Q: What does r2SCAN meta-GGA give for BaCdAg2Zn (F222) (remark: doubtful: two programs disagree under PBEsol)?
A: The c is 11.62 Å.

Q: What does HSE06 hybrid DFT give for HSTb (P4/nmm)?
A: The computed bandgap energy is 0.0 eV.

Q: What does GGA-PBEsol give for Cu2Ni3Y (P6/mmm) (-0.75% equibiaxial strain in (0001))?
A: The mean atomic volume is 13 Å3/atom.

Task: estimate the HSE06 hybrid DFT result for Cs2Na2MgZnO4 (C2).
Answer: computed bandgap energy 4.2 eV

Task: estimate the Hartree-Fock result for BBrCd2ClKO3 (R3) (cell parameters taken from RbCd2BO3BrCl) (remark: without LO-TO splitting).
Answer: maximum zone-center phonon frequency (no LO-TO splitting) 1313 cm-1

Task: estimate the DFT-LDA result for Al2SSe2 (Imm2).
Answer: computed Eg^dir 2.164 eV

Task: estimate the HSE06 hybrid DFT result for GaGe2SrZn (I-4m2).
Answer: bulk modulus B 55 GPa

Task: estimate the r²SCAN+SOC result for In3PtSn8 (Pm-3m).
Answer: computed bandgap energy 0.0 eV

Task: estimate the PET-OMat-S (machine-learned potential) result for Rh2PtIn (P4/mmm) (remark: without LO-TO splitting).
Answer: maximum zone-center phonon frequency (no LO-TO splitting) 208 cm-1

Task: estimate the PET-OMat-S (machine-learned potential) result for In2NiPd (P4/mmm).
Answer: elastic modulus C44 52.10 GPa, Poisson's ratio (Voigt–Reuss–Hill average) 0.361, longitudinal wave speed cL in a polycrystal 3.995 km s⁻¹, aggregate shear-wave velocity VS 1.864 km s⁻¹ and Debye temperature from elastic constants 243.3 K

Q: What does PBEsol+D3 give for Ba2I6KTl (R3) (remark: doubtful)?
A: The electron band mass is 1.17 m_e.

Task: estimate the HSE06 hybrid DFT result for Au2TeY2 (P-6m2).
Answer: elastic modulus C33 78.59 GPa, elastic modulus C44 5.83 GPa, Poisson's ratio (Voigt–Reuss–Hill average) 0.418, longitudinal wave speed cL in a polycrystal 3.123 km s⁻¹, aggregate shear-wave velocity VS 1.174 km s⁻¹ and Debye temperature from elastic constants 132.6 K